1. Rb4AgFeF8 in C2/m, neutral Rb vacancy (site 1 of 2), 28-atom cell: r2SCAN meta-GGA (remark: not the ground state) total spin moment ms of the cell 9 μB, maximum site-projected spin moment 3.960 μB
2. cubic RbCdF3 in Pm-3m, cubic, neutral vacancy on the F sublattice (VF), periodic cell with 40 atoms: DFT (PBE) (remark: doubtful: the moment doesn't fit the electron count, so bands are partly filled on this k-mesh) total spin moment ms of the cell 0.750 μB, maximum site-projected spin moment 0.056 μB
3. BaSrCuO2Br in R3m, La substituting for Ba, 1 in 4: DFT-LDA (remark: doubtful: the moment doesn't fit the electron count, so bands are partly filled on this k-mesh) total spin moment ms of the cell 0.778 μB, maximum site-projected spin moment 0.017 μB
4. MnPS3 in C2/m, monoclinic, Ge-on-Mn substitution (GeMn), 1 out of 6: rev-vdW-DF2 total spin moment ms of the cell 5 μB, maximum site-projected spin moment 4.173 μB
5. Al2CTe in R3m, neutral C vacancy, 28-atom cell: PBE+D3(BJ) (remark: doubtful: the moment doesn't fit the electron count, so bands are partly filled on this k-mesh) total spin moment ms of the cell 1.532 μB, maximum site-projected spin moment 0.056 μB
6. β-Ge3N4 in P63/m, neutral N vacancy (site 2 of 2), 28-atom cell: PBE+D3(BJ) (remark: doubtful) total spin moment ms of the cell 0.455 μB, maximum site-projected spin moment 0.053 μB
7. KMgP in Cmme, orthorhombic, Ca-on-K substitution (CaK), -4.5% biaxial strain in the (110) plane (indexed on the ordered cell), 1 in 8: HSE06 hybrid DFT (remark: doubtful) total spin moment ms of the cell 0.000 μB, maximum site-projected spin moment 0.000 μB
8. ordered ZnS0.5Se0.5 in R3m, rhombohedral, Sb-on-Zn substitution (SbZn) (next to 3 S and 1 Se), 1 out of 14: mBJ total spin moment ms of the cell 1 μB, maximum site-projected spin moment 0.320 μB
9. CsFeS2 in Imm2, neutral Fe vacancy, 32-atom cell: r2SCAN+rVV10 total spin moment ms of the cell 2 μB, maximum site-projected spin moment 3.269 μB
10. K6BiSbS8 in Cm, monoclinic, Sr-on-K substitution (SrK) (site 1 of 4), with 16.7% strontium: WC total spin moment ms of the cell 1 μB, maximum site-projected spin moment 0.131 μB
11. Al3NPAs in P3m1, Se substituting for As (site 2 of 2), 1 in 8: DFT (PBE) (remark: doubtful: the moment doesn't fit the electron count, so bands are partly filled on this k-mesh) total spin moment ms of the cell 0.784 μB, maximum site-projected spin moment 0.096 μB
12. Hf2Si3C5 in P3m1, P substituting for C (site 5 of 5), 1 in 15: r2SCAN meta-GGA total spin moment ms of the cell 0.997 μB, maximum site-projected spin moment 0.069 μB
13. ordered In0.2Ga0.4Al0.4Sb in Cm, monoclinic, neutral Sb on the Ga site (SbGa) (site 1 of 2), periodic cell with 30 atoms: DFT (PBEsol) (remark: doubtful) total spin moment ms of the cell 0.215 μB, maximum site-projected spin moment 0.018 μB
14. Na3VO4 in I-42m, tetragonal, Hf-on-vanadium substitution (Hf_{V}), (001)-oriented, in-plane biaxial strain of +2.4%, 1 of 4 sites doped: revPBE total spin moment ms of the cell 0.996 μB, maximum site-projected spin moment 0.116 μB
15. ordered Hf0.5Zr0.5Br4 in P2, monoclinic, neutral vacancy on the Br sublattice (VBr) (site 4 of 4), periodic cell with 30 atoms: PBE+D3(BJ) total spin moment ms of the cell 1 μB, maximum site-projected spin moment 0.260 μB
16. ZnCo2S4 in I41/amd, tetragonal, Sb-on-Zn substitution (SbZn), 1 out of 4: DFT-LDA (remark: doubtful) total spin moment ms of the cell 0.003 μB, maximum site-projected spin moment 0.000 μB
17. Sc2Ge2S5 in P-3m1, trigonal, Zr-on-Sc substitution (ZrSc), 1 out of 8: optB88-vdW (remark: doubtful: the moment doesn't fit the electron count, so bands are partly filled on this k-mesh) total spin moment ms of the cell 0.887 μB, maximum site-projected spin moment 0.288 μB
18. ordered Ga0.75Al0.25N in P3m1, trigonal, neutral vacancy on the N sublattice (VN) (site 2 of 4), +3% biaxial strain in the (0001) plane, 32-atom supercell: r2SCAN meta-GGA (remark: doubtful) total spin moment ms of the cell 0.168 μB, maximum site-projected spin moment 0.008 μB
19. ordered CdSe0.5Te0.5 in P-4m2, tetragonal, Sb-on-Se substitution (SbSe), with 12.5% antimony: DFT (PBEsol) (remark: doubtful) total spin moment ms of the cell 0.252 μB, maximum site-projected spin moment 0.038 μB
20. Cr3AlO4Cl4, neutral O vacancy (next to 4 Cr) in a sheet, 24-atom cell: DFT (PBEsol) total spin moment ms of the cell 18 μB, maximum site-projected spin moment 2.719 μB
21. InF3 in R-3c, rhombohedral, Sn-on-In substitution (SnIn), 1 out of 8: PBEsol+D3 (remark: doubtful) total spin moment ms of the cell 0.407 μB, maximum site-projected spin moment 0.117 μB
22. SrPbTi2O6 in Pmm2, orthorhombic, neutral vacancy on the O sublattice (VO) (site 1 of 4), periodic cell with 40 atoms: r2SCAN+rVV10 (remark: doubtful) total spin moment ms of the cell 0.222 μB, maximum site-projected spin moment 0.033 μB
23. ordered Al1.5Ga0.5O3 in R3, rhombohedral, Cd-on-Ga substitution (CdGa), 1 out of 4: DFT (PBE) total spin moment ms of the cell 1 μB, maximum site-projected spin moment 0.103 μB
24. Rb4TiSe4 in P-43m, cubic, neutral vacancy on the Rb sublattice (VRb), periodic cell with 36 atoms: DFT (PBE) total spin moment ms of the cell 0.942 μB, maximum site-projected spin moment 0.259 μB